DFT results

* V_N–H pair near the Si₃N₄/GaN heterointerface on the polar faces, amorphous Si₃N₄ on GaN(0001) (Ga face), interface no. 1, 1.5 Å from the interface into the Si₃N₄: r²SCAN (remark: one site in one model; the passivant doesn't stay bonded at the defect; the defect moves or rebonds away from this site; this method missed its lab check) length of the N-H bond, charge 0 1.028 Å, nitrogen–hydrogen harmonic stretching wavenumber, charge state 0 3188 cm-1, anharmonic N-H stretch vibration wavenumber, q = 0 2945 cm-1, harmonic ν(N-D) at q = 0 2330 cm-1, anharmonic N-D stretch wavenumber at charge state 0 2201 cm-1